Calculated properties

LaAu in Cmcm; r2SCAN meta-GGA; lightness in the CIE L*a*b* color space: 82; CIELAB a*: -1; b* value: 16; CIELAB chroma C*: 16
Sc6PdAg5 in Cmmm; r2SCAN meta-GGA; lightness in the CIE L*a*b* color space: 66; CIELAB a*: 13; b* value: 2; CIELAB chroma C*: 13
Cu6Zn3Ga2 in C2/m; r2SCAN meta-GGA; lightness in the CIE L*a*b* color space: 85; CIELAB a*: 3; b* value: 3; CIELAB chroma C*: 4
Sr2MnRhO6 in I4/m; r2SCAN+U; lightness in the CIE L*a*b* color space: 59; CIELAB a*: 5; b* value: 3; CIELAB chroma C*: 6
LaAg3In2 in C2/m; r2SCAN meta-GGA; lightness in the CIE L*a*b* color space: 83; CIELAB a*: 1; b* value: 4; CIELAB chroma C*: 4
NiRh3B2 in C2/m; r2SCAN meta-GGA; lightness in the CIE L*a*b* color space: 79; CIELAB a*: 1; b* value: 8; CIELAB chroma C*: 8
Th5Sn3 in P6_3/mcm; r2SCAN meta-GGA; lightness in the CIE L*a*b* color space: 80; CIELAB a*: 0.00; b* value: 3; CIELAB chroma C*: 3
Zr2As in I4/mmm; r2SCAN meta-GGA; lightness in the CIE L*a*b* color space: 78; CIELAB a*: 4; b* value: 7; CIELAB chroma C*: 8